DFT results

HSE predicts that Pb2ZrTiO6 (Cm) (-3% biaxial strain in the (010) plane) has a volume of 13.2 Å³ per atom.

r²SCAN+D3(BJ) predicts that SnPtS₃Te (P3m1, trigonal) has a volume of 22.9 Å³ per atom.